| Compound | System | Functional | Remark | Result |
|---|---|---|---|---|
| a-HfO2 (6.7 OH/nm²) | reaction O-[C4H12NSi]* + HfCp(OMe)3 → O-Hf(C5H5)(OMe)2* + [C4H12NSi]OMe (HfCp(OMe)3 = (cyclopentadienyl)trimethoxohafnium) at a full inhibitor layer of bis(dimethylamino)dimethylsilane (bound by SiMe2(NMe2)2 + H* → SiC4H12N* + C2H7N; 1.7 per nm²), A = 1.19 nm², P = 10 Pa | transition-state theory on r2SCAN+rVV10 | not checked against measurements; a higher saddle may lie on the way; no saddle was found; one patch of a glass that a learned potential made; the products lie above the transition state; with estimated vibrations | log10 of the reactive uptake coefficient at 250 °C -10.1 |
| bare TiN(100) | reaction [C6H6N]* + Ru(cymene)(chd) → [C6H6N]Ru(cymene)* + chd (Ru(cymene)(chd) = (1,3-cyclohexadiene)(p-cymene)ruthenium) at a full inhibitor layer of aniline (bound by aniline → C6H6N* + ½ H2; 4.5 per nm²), less one molecule per cell,, 1.78 nm² cell, gas at 10 Pa | transition-state theory on rev-vdW-DF2//r2SCAN+rVV10 | not checked against measurements; a spectator ligand has slipped on or left its metal; an unconfirmed saddle; with estimated vibrations | log10 of the reactive uptake coefficient at 250 °C -25.9 |
| clean (110) surface of molybdenum | reaction MoCl5 → MoCl4* + Cl* at a full inhibitor layer of phenylphosphonic acid (bound by PhPO3H2 → PC6H6O3* + ½ H2; 2.0 per nm²), A = 1.54 nm², P = 10 Pa | transition-state theory on optB88-vdW//r2SCAN+rVV10 | not checked against measurements; each molecule is taken to wait as the bound ion; from a constrained structure, not a true saddle; the inhibitors move aside, over an unknown barrier; with estimated vibrations | log10 of the reactive uptake coefficient at 400 °C 0.0 |
| clean (110) surface of tungsten | reaction Mo(PhEt)2 → C16H19Mo* + H* (by C-H scission; Mo(PhEt)2 = bis(ethylbenzene)molybdenum) at a full inhibitor layer of aniline (bound by aniline → C6H6N* + ½ H2; 2.7 per nm²), less one molecule per cell,, A = 1.48 nm², P = 10 Pa | transition-state theory on rev-vdW-DF2//r2SCAN+rVV10 | not checked against measurements; a structure isn't fully relaxed; with estimated vibrations | log10 of the reactive uptake coefficient at 250 °C 0.0 |